Simulation summary

formula	case	functional	remark	result
α-cristobalite SiO2(101) with 4.9 Si-H per nm²	etch step (*O)3SiH + HF(g) → (*O)2SiHF + *OH (HF breaking the Si-O back bond), 1.63 nm² cell	transition-state theory on HSE06-D3(BJ)//r2SCAN+rVV10 with a ωB97M-V cluster correction	r2SCAN+rVV10 missed its lab check on barriers	decadic logarithm of the barrier-crossing frequency per vacant site in s⁻¹ from the gas at 1 Torr and 25 °C -13.0; decadic logarithm of the barrier-crossing frequency per vacant site in s⁻¹ from the gas at 1 Torr and 250 °C -6.3; decadic logarithm of the barrier-crossing frequency per vacant site in s⁻¹ from the gas at 1 Torr and 600 °C -2.7; log₁₀ of the surface reaction rate constant k (s⁻¹) from the adsorbed state at 25 °C -7.5; log₁₀ of the surface reaction rate constant k (s⁻¹) from the adsorbed state at 250 °C 0.7
H/Si(111) at a coverage of one H on every top-layer Si atom	etch step (*Si)3Si• + SF6(g) → (*Si)3SiF + SF5(g) (the dangling bond taking F from SF6), supercell cross-section 1.15 nm²	transition-state theory on RPBE//r2SCAN+rVV10	r2SCAN+rVV10 missed its lab check on barriers; semilocal DFT tends to lower or remove radicals' barriers	decadic logarithm of the barrier-crossing frequency per vacant site in s⁻¹ from the gas at 1 Torr and 25 °C 0.8; decadic logarithm of the barrier-crossing frequency per vacant site in s⁻¹ from the gas at 1 Torr and 250 °C 2.1; decadic logarithm of the barrier-crossing frequency per vacant site in s⁻¹ from the gas at 1 Torr and 600 °C 3.0